Computed values

* an extra Na atom in borophosphosilicate glass with three B and two P to 14 Si, Fermi level at mid-gap: HSE06 on r2SCAN geometries (remark: not checked against measurements; the glass is a bond-switching model) most stable charge state 1 e
* wurtzite AlN doped with 8.33% B on the cation sites, (0001)-oriented film at -3% epitaxial strain, biaxial, one Al$_{44}$B$_4$N$_{48}$ special quasirandom structure, uniform switching through the hexagonal layered (h-BN-type) phase: r2SCAN+rVV10 spontaneous polarization (half the charge switched along c) 153.3 μC/cm², mean travel of the anions relative to the cations 1.255 Å, effective charge of an anion over its travel -2.90 e